Crystal	System	Functional	Remark	Initial-state chemical shift of the O 1s binding energy from its mean in the defect-free film [eV]	O 1s binding energy shift in the initial-state approximation, relative to the same atom without the defect [eV]
amorphous 1:4:1 indium-gallium-zinc oxide	O atom (neighbours Ga at 1.80 Å (which has 4 O), Ga at 2.03 Å (3 O), In at 2.11 Å (5 O); 3.17 Å from the defect) at an O vacancy (charge 0; the missing O was bonded to 1 In and 3 Ga; nearest metals Ga at 1.5 Å, Ga at 2.0 Å, Ga at 2.4 Å, In at 2.5 Å and Ga at 3.2 Å)	r²SCAN	not checked against measurements; a learned potential made the glass; with the core hole its sign may differ	-0.07	-0.55
amorphous In-Ga-O with In:Ga = 2:1	O atom (bonded to 3 In and 1 Ga; 3.54 Å from the defect) at interstitial H (charge -1; as H on metal; nearest metals In at 1.9 Å, In at 1.9 Å, Ga at 2.6 Å, In at 3.2 Å and Ga at 3.3 Å)	r²SCAN	not checked against measurements; a learned potential made the glass; usually not the lowest form at this charge; includes a lasting rearrangement of the glass; without the cell's charged background, about 0.2 eV higher per unit of positive charge; with the core hole its sign may differ	0.23	-0.14